Calculated properties

When (diisopropylamino)silane adsorbed on a full inhibitor layer of aniline (bound by aniline → C6H6N* + ½ H2; 2.0 per nm²), less one molecule per cell, on clean (110) facet of W (supercell area of 1.48 nm²) is calculated with r²SCAN+rVV10, the shortest adsorbate–surface Si–W distance (Si of the adsorbate, W of the surface) is 2.49 Å, the height of the precursor Si atom above the topmost heavy atom of the undisturbed layer is -0.5 Å and the Bader charge of the adsorbate is -0.79 e.